First-principles data

PBE predicts that B2CoFe(1 0 0) surface in Pmn2_1, no. 31 (9.0 Å film) has a mean nearest-neighbour distance of 1.940 angstrom, an extent of the slab's atomic coordinates along the surface normal of 7.420 angstrom and a minimum atomic pair distance r_min of 1.787 angstrom. PBE+D3 gives SeTe3 in Im-3m, no. 229 a V/N of 29.9 Å³ per atom. r2SCAN+rVV10 predicts that rock-salt HRb(1 1 0) surface in Fm-3m, no. 225 (12.6 Å film) has a valence band maximum below the vacuum level of 3.32 eV. PET-OMat-S (machine-learned potential) predicts that HfWN2 in P-6 has an elastic modulus C44 of 162.6 GPa, a ν (Hill average) of 0.274, a longitudinal sound velocity vl (polycrystalline) of 5.917 km s⁻¹, a transverse acoustic velocity vT in polycrystalline form of 3.300 km s⁻¹ and a Debye temperature ΘD from the average sound velocity of 481.1 K. LDA predicts that ordered NiGe0.5Si0.5(0 1 0) surface in Pmc2_1, no. 26 (11.5 Å film) (remark: doubtful: it includes the strain energy of another functional's geometry) has a specific surface energy of 2.44 J m⁻². r2SCAN+D4+SOC predicts that AsHgK in P6_3/mmc, no. 194 (remark: doubtful: it includes the strain energy of another functional's geometry) has an E_f of -0.47 eV/atom. PBEsol predicts that the (11-20) surface of MoRu in P-6m2 (5.5 Å film) has a mean nearest-neighbour distance of 2.567 angstrom, an extent of the slab's atomic coordinates along the surface normal of 3.774 angstrom and a minimum atomic pair distance r_min of 2.558 angstrom. PBE+D3(BJ) predicts that Al2AsB2N2Sb in Pmm2, no. 25 has a V/N of 16.4 Å³ per atom. As measured, bulk Li3Sb (α, Na3As type, P63/mmc) has a band gap of 1.0 eV (thermal gap, approximate). PW91 predicts that hexagonal Li3Sb(0001) surface (16.7 Å film) has a computed Eg of 0.78 eV. PBEsol predicts that a slab cut parallel to the (110) plane of AlAs (about 14 Å thick, with Sb for the outermost As) has a valence band maximum below the vacuum level of 4.73 eV. SevenNet-0+D3(BJ) (machine-learned potential) gives wurtzite BP(10-10) surface in P6_3mc, no. 186 (13.9 Å film) a specific surface energy of 1.57 J m⁻². SevenNet-0 (machine-learned potential) predicts that rhombohedral AlBiO3 in R3c, no. 161 has an E_f of -2.12 eV/atom. Measurements on bulk Pd (Fm-3m) find a band gap of 0 eV (a metal, no gap). PBEsol predicts that fcc Pd(1 1 0) surface (12.5 Å film) has a computed Eg of 0.00 eV. PBE predicts that Ge_As in As2O6Pb in P-31m, no. 162 (1 in 6) (remark: doubtful: it includes the strain energy of another functional's geometry) has a substitutional energy of -0.15 eV. HSE06@PBE predicts that MgO2Sn(0 1 0) surface in P2_1/m, no. 11 (3.6 Å film) has an electron affinity (EA) of 2.68 eV. GFN1-xTB (tight binding) predicts that NbMo3S8 in Pmm2 (remark: doubtful: it relaxed to a cell whose proportions differ from the given one's by over 8%) has a density of states within about 0.4 eV of the Fermi energy of 0.307 states/eV per atom. MACE-MPA-0 (machine-learned potential) gives Ca2OPbSr in P4/mmm, no. 123 a V/N of 25.1 Å³ per atom. MACE-MPA-0 (machine-learned potential) predicts that a neutral H interstitial in PdAu in R-3m (32-atom cell, Au-rich) has a formation energy of -0.21 eV. PBE predicts that rock-salt MgS(0 0 1) surface (5.2 Å film) (remark: doubtful: it includes the strain energy of another functional's geometry) has a specific surface energy of 0.33 J m⁻². PBE predicts that a freestanding sheet of Hf2S5Se3Sn2 in Cm, no. 8 (1 layer) (remark: doubtful: it includes the strain energy of another functional's geometry) has an E_f of -0.88 eV/atom. PBE gives ordered Mg0.2Zn0.8S in R3m, no. 160 an average electron effective mass of 0.18 m0. LDA gives neutral Vac_Si in GeO8Si2Sn in Cmmm, no. 65 (24-atom cell) (remark: doubtful: the moment doesn't fit the electron count, so bands are partly filled on this k-mesh) a total spin moment ms of the cell of 3.767 μ_B and a largest local spin magnetic moment μ_spin of 0.357 μ_B. HSE06 predicts that ilmenite BiNaO3(11-20) surface in R-3, no. 148 (8.4 Å film) has an electron affinity (EA) of 5.70 eV. PBE gives AgHf2N3(11-20) surface in R-3m, no. 166 (9.8 Å film) a valence band maximum below the vacuum level of 4.41 eV.